Simulation summary

Within PBE, a neutral Nb vacancy (next to 1 C and 5 N) in Nb5CN4 (space group I4/m) (30-atom cell, from the pure elements) is found to have a defect formation enthalpy ΔHf of 0.84 eV.
Within PET-OMat-S (machine-learned potential), the neutral point defect V_Ga in cubic LiGa (space group No. 227) (supercell of 32 atoms, under lithium-rich conditions) is found to have a defect formation enthalpy ΔHf of 0.04 eV.
Within MACE-MPA-0 (machine-learned potential), the neutral point defect Zn_Zr in cubic Zr3Cu2Zn (space group No. 227) (24-atom supercell, elemental reference states) is found to have a defect formation enthalpy ΔHf of -0.02 eV.
Within PET-MAD-S 1.6 (machine-learned potential), a neutral Al interstitial in MgAl2S2Se2 (space group I41md) (28-atom cell, from the pure elements) is found to have a defect formation enthalpy ΔHf of 3.24 eV.
The neutral point defect Pb_i in rhombohedral PbSi4C5 (space group No. 160) (30-atom supercell, elemental reference states) was studied in PBE, where its defect formation enthalpy ΔHf equals 9.23 eV.
The neutral point defect V_Te in trigonal In4TeSeS2 (space group No. 156) (biaxial ε∥ = -1.5%, (0001) plane in the ordered lattice's basis, cell size 32 atoms, μi at pure-element values) was studied in PET-OMAD-S+D3(BJ) (machine-learned potential), where its defect formation enthalpy ΔHf equals 1.24 eV.
Within PBE, the neutral point defect Si_i in monoclinic Pd2Pt2GeSi3 (space group No. 6) (32-atom supercell, elemental reference states) is found to have a defect formation enthalpy ΔHf of 2.91 eV.
Within LDA, the neutral point defect H_i in trigonal SnGe3 (space group No. 156) (supercell of 32 atoms, under tin-rich conditions) is found to have a defect formation enthalpy ΔHf of 0.89 eV.